r2SCAN + spin-orbit coupling run on Bi₄NbO₈Br (Pbcn) finished: valence spin splitting = 0.00 meV, valence spin splitting coefficient α = 0.00 eV Å, conduction spin splitting = 0.00 meV, conduction spin splitting coefficient α = 0.00 eV Å
r²SCAN run on TaMoFe₄ (F4̄3m) finished: nearest neighbours (Fe–Fe) = 2.40 Å, nearest neighbours (Mo–Fe) = 2.83 Å, nearest neighbours (Ta–Fe) = 2.83 Å
r²SCAN run on LaIrPtAl₅ (Imm2) finished: permittivity at 633 nm (ε1) = -2.3, permittivity at 633 nm (ε2) = 19
r²SCAN run on Mg4Pd15Te (P4/mmm) finished: calculated band gap with spin-orbit coupling = 0.00 eV
r2SCAN+U+rVV10 run on RbCaVBr₆ (P312) finished: site moments (V) = 1.86 μB
r²SCAN run on Y₂Co₃Si (R3̄m) finished: nearest neighbours (Co–Si) = 2.52 Å, nearest neighbours (Y–Y) = 2.96 Å
r2SCAN+rVV10 run on KMgInBr6 (P-31c) finished: mean Bader charge (K) = 0.86 e, mean Bader charge (Mg) = 1.72 e, mean Bader charge (In) = 1.55 e, mean Bader charge (Br) = -0.69 e
r²SCAN run on Zn4MnSe4S (Imm2) finished: bulk modulus = 65 GPa
r²SCAN run on CuSnTeO₆ (C2/c) finished: elastic constant (C46) = 3.4 GPa
r2SCAN+rVV10 shifted to the HSE06 gap run on Cs3Sm3NpS8 (R-3m) finished: refractive index at long wavelengths = 2.10, electronic permittivity = 4.39, refractive index at 589 nm = 2.18, birefringence at long wavelengths = 0.115, birefringence at 589 nm = 0.145, Abbe number = 16
r²SCAN run on Rb2ThTeO6 (Fm-3m) finished: highest NQR line (O) = 2.09 MHz
r2SCAN+U shifted to the HSE06 gap run on MgV₄O₈ (Pm) finished: refractive index at long wavelengths = 2.58, electronic permittivity = 6.64, refractive index at 589 nm = 2.99, birefringence at long wavelengths = 0.549, birefringence at 589 nm = 1.111, onset of direct absorption at 1 per μm = 1.48 eV